Simulation summary

1. ordered ThTe$_{0.5}$Se$_{2.5}$ [Pm]: HSE06 computed least direct gap 1.54 eV
2. ordered LiBr$_{0.5}$Cl$_{1.5}$ [R$\bar{3}$m]: r2SCAN density 2.59 g/cm³, energy above competing phases 31 meV/atom, cohesive energy 2.77 eV/atom
3. Pb2TiTcO6 [Pc]: r2SCAN+U density 8.67 g/cm³, energy above competing phases 5 meV/atom
4. SrNi$_{3}$ [R$\bar{3}$m]: r2SCAN energy of formation 0.00 eV per atom